r2SCAN meta-GGA run on MgRh2In (Fm-3m, #225) finished: magnetic moment = 0.00 μB per atom
r2SCAN+rVV10 run on LaThS3 (R3c, #161) finished: magnetic moment = 0.15 μB per atom
DFT (PBE) run on potassium manganese chloride (Pnma, #62) finished: magnetic moment = 0.00 μB per atom
DFT (PBEsol) run on Fe3W7N12 (C2/m) (remark: the magnetic order is undecided) finished: magnetic moment = 0.44 μB per atom
DFT (PBE) run on ZnMoTeO6 (P2_12_12, #18) finished: magnetic moment = 0.00 μB per atom
r2SCAN meta-GGA run on TaNb3Be2B2 (Pmm2, #25) finished: magnetic moment = 0.00 μB per atom
DFT (PBE) run on Y2In (Pnma, #62) finished: magnetic moment = 0.00 μB per atom
HSE06 hybrid DFT run on TlLuWO6 (Pc, #7) finished: magnetic moment = 0.00 μB per atom
DFT (PBE) run on MnRhSi (Pnma, #62) finished: magnetic moment = 1.16 μB per atom
r2SCAN+rVV10 run on Tl3MnBr5 (C2/c, #15) finished: magnetic moment = 0.00 μB per atom
r2SCAN meta-GGA run on Ti3VSn2 (P-6m2, #187) finished: magnetic moment = 0.00 μB per atom
r2SCAN meta-GGA run on La4RhGe2 (I-42d, #122) finished: magnetic moment = 0.00 μB per atom